Formula & Space group & Case & Theory & Remark & Result \\
\hline
SiICH2CHCH2* → SiCH2CHCH2* + I* on the Ni/Si-terminated NiSi(010) surface (lattice parameters b < a < c) & - & - & rev-vdW-DF2 & - & transition-state Si–I bond length for the bond being broken 3.48 angstrom; ν$_{imag}$ of the transition state (magnitude, slab frozen) 13 cm^-1; q$_{Bader}$(ads) at the TS -1.30 e; ΔE$_{ZPE}$‡ for the forward reaction -0.01 eV \\
elementary step C$_2$H$_5$* → C$_2$H$_4$* + H* on the Al/Cu-terminated η2-CuAl(001) surface, with cell axes ordered b < c < a & - & - & harmonic transition-state theory on optB88-vdW//rev-vdW-DF2 & the same calculation in rev-vdW-DF2 missed its lab check on barriers & base-10 logarithm of the forward reaction rate constant in s⁻¹ at 200 °C -0.8; base-10 logarithm of the forward reaction rate constant in s⁻¹ at 300 °C 1.4; base-10 logarithm of the forward reaction rate constant in s⁻¹ at 400 °C 3.0; lg(k$_{rev}$/s⁻¹) at 300 °C, site-normalised, unit coverages 1.6 \\
aqueous oxidation of the Si-H bond of Si(GeH$_3$)$_3$-H (a SiGe cluster model) by H$_2$O$_2$ with F⁻ & - & 3 extra waters included explicitly, relative to the preassociated etchant at 1 M, multistep oxidation path & ωB97M-V/C-PCM//B3LYP-D4 & this method missed its lab check & ΔG‡(25 °C, largest rise from reactants or any earlier minimum) 131.2 kJ/mol; log10 k (Eyring, per bond, k in s⁻¹, 25 °C, 1 M preassociated etchant) -10.2 \\
cubic HfN & Fm$\bar{3}$m, cubic & self-supporting film (orientation (111), thickness 1.17 nm), 9-layer slab, Hf-terminated on both sides & PBEsol on rescaled r²SCAN geometries & this method missed its lab check on elements' work functions & WF 4.55 eV \\
excess hydrogen atom in a-W$_4$N & - & without zero-point correction, top of the lowest-barrier long-range migration path in one cell, tungsten neighbors at 1.70, 1.77 and 1.80 Å & RPBE on rescaled r²SCAN geometries & not checked against measurements; for H in metallic glasses such barriers are mostly above the measured ones; a learned potential made the glass & activation energy for permeation per atom relative to H$_2$ gas 0.85 eV; diffusion energy barrier 0.86 eV \\
single Ir adatom at an A step (with a square microfacet) of Re(0001) & - & - & transition-state theory on RPBE with r²SCAN+rVV10's prefactor & the same calculation in r2SCAN+rVV10 missed its lab check on barriers & rate constant k(25 °C) per path for descent of the step by hopping 0.0042 s⁻¹; rate constant k(100 °C) per path for descent of the step by hopping 4.0 s⁻¹; rate constant k(250 °C) per path for descent of the step by hopping 9900 s⁻¹; rate constant k(400 °C) per path for descent of the step by hopping 750000 s⁻¹ \\
β-Ga$_2$O$_3$ & - & cerium-for-gallium substitution, octahedrally coordinated Ga site, q = +1, defect density 1e20 cm⁻³, without phonon-carrier scattering & PBEsol (partly with r²SCAN force constants) + T-matrix and Boltzmann transport & the same calculation in r2SCAN missed its lab check on dopants that give free carriers & average phonon-defect relaxation rate 1/τ at 1.5 THz, mass mismatch only 0.67 ns⁻¹; average phonon-defect relaxation rate 1/τ at 2 THz, mass mismatch only 3.4 ns⁻¹; average phonon-defect relaxation rate 1/τ at 3 THz, mass mismatch only 36 ns⁻¹; average phonon-defect relaxation rate 1/τ at 4 THz, mass mismatch only 38 ns⁻¹; average phonon-defect relaxation rate 1/τ at 6 THz, mass mismatch only 16 ns⁻¹ \\
hexagonal GaN & P6$_3$mc, hexagonal & Ga knock-on, wurtzite, coordinated by 4 N, 192-atom supercell at 0 K, recoil direction about 3° from [000$\bar{1}$] and 69° from the direction to a bonded neighbor, impact parameter 0.2 Å with the N atom 3.2 Å ahead, single trajectory at a recoil energy of 51.4 eV & DFT (r2SCAN) & not checked against measurements & stored energy E$_{stored}$ of the displacement damage after structural relaxation 6.51 eV \\
adsorbed TaCl$_5$ on bare Pd(111) & - & adsorbed without dissociation, 0.95/nm² & vdW-DF2 & the same calculation in r2SCAN+rVV10 missed its lab check & adsorption energy, negative when adsorption is favourable -1.16 eV \\
(001)-oriented polar orthorhombic ZrO$_2$ (space group Pca2_1) between short-circuited titanium-terminated TiN(111) electrodes & - & 8 cation planes thick, rock-salt TiN strained to fit the film, abrupt single-domain model, polarization counted from cubic fluorite, with 1/2 O added for each outermost cation at its top interface, polarized toward the top interface & r²SCAN+rVV10 & not checked against measurements & P$_⊥$ (E = 0, mid-film structure, vs. cubic fluorite) 48.2 μC/cm2; electric flux density at the center of the film 46.7 μC/cm2; out-of-plane lattice strain in the center of the film relative to bulk under the same in-plane strain 0.2 %; mean bulk cation–anion polar displacement along the out-of-plane direction 0.29 angstrom \\
SiH2(NHtBu)2 adsorbed on bare bixbyite In2O3(111) & - & coverage 0.56 per nm², intact & r²SCAN+rVV10 & at best metastable, as a reacted form is lower in r2SCAN+rVV10 & surface deformation energy 0.88 eV; E$_{def}$(adsorbate) 3.75 eV; interaction energy between the deformed adsorbate and the deformed surface -6.69 eV; nonlocal correlation contribution to the adsorption energy (dispersion) -0.86 eV \\
cubic AlNi & Pm$\bar{3}$m, cubic & Nb randomly substituted for Al, Mott two-current model, 2.8 in every 100 lattice sites, equivalent to 6% of Al sites, spins initialized ferromagnetically, lattice vibrations neglected, direction-averaged & r²SCAN + Kubo-Greenwood on PBEsol geometries & spin mixing could raise it; this functional tends to overestimate metals' moments & residual resistivity ρ$_0$ 36.3 uOhm cm; specific residual resistivity of the defects ρ$_0$/c 13 μΩ cm per % of sites \\